formula & symmetry & system & method & remark & result \\
\hline
hydroxylated hexagonal La$_2$O$_3$(0001) (10.0 OH nm⁻²) & - & reaction O-H* + AlMe3 → O-AlMe2* + CH4 (first ligand exchange), 1.20 nm² cell & ωB97M-V//r2SCAN+rVV10 & not checked against measurements & adsorption energy prior to reaction, negative for binding -2.30 eV \\
Y monomer on W(110) & - & - & r2SCAN+rVV10 & this method missed its lab check on barriers & E$_d$ (hopping, easiest direction) 0.286 eV \\
non-crystalline InGaZnO$_4$ & - & Ga atom (with a share of the trapped electrons; neighbours O at 1.83, 1.86 and 1.87 Å; nearest metal In at 2.75 Å; 1.43 Å from the defect) at an O vacancy with one H 4.0 Å away (charge -1; as H on metal; the missing O was bonded to 1 In, 1 Ga and 1 Zn; the metals nearest to the vacant site are Ga at 1.4 Å, In at 1.7 Å, Zn at 2.2 Å, Zn at 3.3 Å and In at 3.5 Å) & LAK ΔSCF on r2SCAN geometries & not checked against measurements; a learned potential made the glass; metals trap two of the electrons, and in HSE06 such forms are almost never as stable as charge +1; without the cell's charged background, about 0.2 eV higher per unit of positive charge & gallium 2p core-level binding energy minus its mean value in the film without defects -0.55 eV \\
adsorbed Ir monomer on Ag(111) stretched biaxially by 1.5% & - & - & transition-state theory on r2SCAN+rVV10 & not checked against measurements; the saddle is unconfirmed; functionals disagree on its spin; only a scale, as the barrier is under 3 kT & adatom hop rate per path along the easy diffusion direction at 25 °C 3.7e+11 s⁻¹; adatom hop rate per path along the easy diffusion direction at 100 °C 4.9e+11 s⁻¹; adatom hop rate per path along the easy diffusion direction at 250 °C 6.9e+11 s⁻¹; adatom hop rate per path along the easy diffusion direction at 400 °C 8.4e+11 s⁻¹ \\
alpha-Al$_2$O$_3$ & - & defect pair of Hf on the Al site and Si on the Al site (Hf$_{\mathrm{Al}}$–Si$_{\mathrm{Al}}$), in its lowest form at each charge & DFT (r2SCAN) & not checked against measurements & trace of the relaxation volume tensor for q = -2, E$_F$ at the VBM 26.3 Å3; ΔV$_{rel}$ (q = -2, E$_F$ = E$_C$) 10.4 Å3; slope of defect formation energy vs. (001) biaxial tensile strain, charge state -2, Fermi level at VBM -1059 meV/%; formation energy change per unit tensile strain under [100] uniaxial stress, q = -2, E$_F$ at the valence band maximum -373 meV/% \\
bilayer of α-In2Se3-type Al2Se3 (fourfold side up) on α-In2Se3-type Al2Se3 (fourfold side down) sliding from AbBcA BcAaB to AbBcA CaBbC stacking & - & sites lettered from the bottom, anions in capitals & rev-vdW-DF2 & not checked against measurements; sensitive to the choice of valence shells & interlayer binding energy (in AbBcA BcAaB stacking) 17.66 meV/Å²; peak interlayer shear stress (out of AbBcA BcAaB stacking) 356 MPa \\
gas-phase ligand exchange Mo((CH3)3CN)2(N(CH3)2)2 + Al(CH3)3 → Mo((CH3)3CN)2(N(CH3)2)(CH3) + Al(N(CH3)2)(CH3)2 & - & - & r2SCAN-D4//ωB97X-D3(BJ) & not checked against measurements & Δ$_r$H(298 K) -21.0 kJ mol⁻¹ \\
O/Ru(0001) at θ = 1/4 ML, hcp hollow sites, (2×2) & - & band of the symmetric C-H stretch of CH3 bonded to Al (one mode per cell) at the reacting site after the step AlMe3 → AlMe2* + Me*, 1.0 nm² cell & r2SCAN+rVV10 & not checked against measurements; the product may have lower forms & absolute IR intensity A per cell (E-field perpendicular to the surface) 5.1 km/mol \\
OH-terminated 4H-SiC(0001) (one OH per surface Si atom) & - & band of the torsion of CH3 bonded to Si (mixed with the skeletal bend at Si bonded to three C and O; 2 modes per cell) at the reacting site after the step O-H* + SiMe3(NMe2) → O-SiMe3* + HNMe2, 1.0 nm² cell & r2SCAN+rVV10 & an idealized termination; the product may have lower forms; less sure, as it couples to atoms that were held & intensity-weighted mean harmonic frequency 314 1/cm \\
CuCl(110) & - & top Cu atom (originally bonded to 3 Cl) carrying 2 NMe3, 1.60 nm² cell & r2SCAN+rVV10 & the whole slab distorted, so it may not be the real surface & Bader charge on Cu 0.64 e; total Bader charge on the ligands 0.21 e; Δz of the Cu atom (positive outward) 2.48 Å; shortest Cu-surface bond distance, d$_{min}$ 2.48 Å; number of remaining Cu–surface bonds 2 \\
HF$_2$⁻-mediated Si–N bond breaking in the Si(NHSiH$_3$)$_2$(NH$_2$)-NHSiH$_3$ cluster model of silicon nitride in water & - & 3 further explicit waters, etchant at 1 mol/L, associative path & PBE0-D3(BJ)/SMD//B3LYP-D4 & this method missed its lab check & Gibbs energy of the third reaction intermediate (adduct) minus the summed Gibbs energies of the individual reactants at 25 °C 45.6 kJ mol⁻¹; free energy of the adduct INT4 relative to the isolated reactants at 25 °C 15.8 kJ mol⁻¹ \\
cubic BN & - & missing N atom (v$_{\mathrm{N}}$), net spin 1 μB at charge 0 and 0 μB at charge -1 & DD-r2SCAN & a lower electronic state was found; such barriers missed their lab check, and real ones can be far lower & classical electron trapping barrier from configuration-coordinate potential energy curves, defect charge 0 before capture 0.00 eV; Marcus barrier for electron capture in charge state 0 0.00 eV; Marcus hole-capture barrier, q = -1 1.96 eV \\
Ni$_2$Si & Pnma & Os on the Si site (Os$_{\mathrm{Si}}$), rich limits set by the pure elements or spontaneous vacancies, ignoring other compounds & RPBE on r2SCAN geometries & not checked against measurements & solution energy of Os under Ni-rich conditions, relative to bulk Os 1.76 eV; solution energy of Os under Si-rich conditions, relative to bulk Os 3.31 eV \\
wurtzite AlN & P6$_3$mc & defect pair of Ge on the Al site and O on the N site (Ge$_{\mathrm{Al}}$–O$_{\mathrm{N}}$), charge +1, spin 1/2, about Cs symmetry, nucleus: Al with 4 N at 1.87 to 1.90 Å, 3.09 Å from the atom with the most spin, mean of 2 alike & PBEsol on HSE06 geometries & this charge is never the stable one; the sign means little, as η is near 1 & quadrupole coupling constant C$_Q$(²⁷Al) -2.98 MHz \\
Rh(EtCp)(chd) adsorbed on Rh(211) precovered with 7.9 NH per nm² & - & 1.78 nm² cell, chd: 1,3-cyclohexadiene & optB88-vdW//rev-vdW-DF2 & the same calculation in rev-vdW-DF2 missed its lab check on clean surfaces & adsorbate binding energy (negative = attractive) -1.19 eV \\
V2N & P-31m & Cr on V's site, rich limits set by the pure elements or spontaneous vacancies, ignoring other compounds & RPBE on r2SCAN geometries & not checked against measurements & solution energy of Cr under V-rich conditions, relative to bulk Cr 0.92 eV; solution energy of Cr under N-rich conditions, relative to bulk Cr -0.35 eV \\